DFT (PBE) gives LiInTe₂ (lithium indium telluride) (space group #156) a formation energy of -0.58 eV per atom.

r2SCAN meta-GGA predicts that PbSi₂Ge₃ (space group #8) has a formation energy of 0.16 eV per atom.

DFT (PBE) gives BaLi4La (space group F-43m) (remark: doubtful: it includes the strain energy of another functional's geometry) a formation energy of 0.08 eV per atom.

DFT (PBEsol) gives CuAu-ordered GaAs₀.₅Sb₀.₅ a formation energy of -0.19 eV per atom.

PET-OMat-S (machine-learned potential) gives Mo₃Ag (space group #223) a formation energy of 0.41 eV per atom.

PBE+D3(BJ) gives Ga2BSb3 (space group P3m1) a formation energy of 0.20 eV per atom.

SevenNet-l3i5 (machine-learned potential) gives Fe₃Co₁₀Ni (space group #156) a formation energy of 0.03 eV per atom.

PET-OMat-S (machine-learned potential) gives Ni₃Sn₂Bi₂ (space group #8) a formation energy of -0.08 eV per atom.

DFT (PBE) gives SrPbTiSnO₆ (space group #216) a formation energy of -2.25 eV per atom.

TPSS predicts that Li2TiMoO6 (space group R-3) (remark: doubtful: it includes the strain energy of another functional's geometry) has a formation energy of -2.32 eV per atom.

PBE+D3(BJ) gives GaAl2P3 (space group Cm) (remark: doubtful: it includes the strain energy of another functional's geometry) a formation energy of -0.51 eV per atom.

BLYP gives Ag2CuIn (space group P3m1) (remark: doubtful: it includes the strain energy of another functional's geometry) a formation energy of 0.25 eV per atom.